First-principles data

Within r2SCAN, the (10-10) face of Fe3Al2Si (P63/mmc, No. 194) (t_film = 8.3 Å) is found to have a work function of 4.6 eV.

BeZn4S3Te2 (R3m, No. 160) was studied in HSE12s, where its calculated direct band gap equals 1.435 eV and its harmonic mean of the directional hole effective masses equals 0.333 m_0.

Within HSE06, Pd substituting for Rh in EuRhAl4Si2 (P4/mmm) (1 in 4) is found to have a DOS within ~0.4 eV of EF of 0.198 states/eV per atom, a spin polarization near the Fermi level of 4.88 %, a total magnetization of the cell of 27.81 μ_B and a maximum local spin moment of 6.922 μ_B.

Within LDA, the Sn_Al defect in La4AgZn2Al (R-3m, No. 166) (1/4 substitution) is found to have a DOS within ~0.4 eV of EF of 0.931 states/eV per atom.

The (100) face of GdFe2B2 (I4/mmm, No. 139) (t_film = 7.2 Å) was studied in PBEsol, where its net magnetization equals 1.9 μ_B/atom.

The Sn_Hf defect in Ba3ScHf2O9 (P-3m1, No. 164) (1/4 substitution) was studied in vdW-DF-C09, where its DOS within ~0.4 eV of EF equals 0.592 states/eV per atom.

Ti3Zr2C2N3 (C2/m) was studied in MACE-MPA-0 (machine-learned potential), where its polycrystalline shear modulus in the Voigt-Reuss-Hill approximation equals 154.4 GPa, its VRH-averaged elastic modulus E equals 382.6 GPa, its Hill-averaged Poisson ratio equals 0.239, its polycrystalline longitudinal elastic wave velocity vl equals 8.705 km/s, its transverse sound velocity vt of the polycrystalline aggregate equals 5.101 km/s and its elastic Debye temperature θD equals 757.8 K.

Within HSE06, the Zn_Cu defect in stannite-type Cu2HgSnSe4 (1/8 substitution) is found to have a calculated widest gap in the density of states around EF of 0.227 eV and a calculated energy gap between occupied and unoccupied states of 0.000 eV. When undoped Cu2HgSnSe4 (stannite, I-42m) is measured, the band gap is 0.17 eV (300 K, direct).

Within DD-PBE0, Sb2Se2Te (R3m, No. 160) is found to have a calculated widest gap in the density of states around EF of 0.571 eV and a calculated energy gap between occupied and unoccupied states of 0.571 eV.

Within r2SCAN, the neutral Pd_Zn defect (next to 2 Pd and 10 Zn) in PdZn7 (Fm-3m, No. 225) (32-atom host supercell) is found to have a DOS within ~0.4 eV of EF of 0.218 states/eV per atom.

Within HSE06, Cs2UI4Br2 (I4/mmm, No. 139) is found to have a maximum local spin moment of 1.952 μ_B.

The O_F defect in CsScHgF6 (P312, No. 149) (16.7% O substitution) was studied in r2SCAN (remark: doubtful), where its calculated widest gap in the density of states around EF equals 2.236 eV.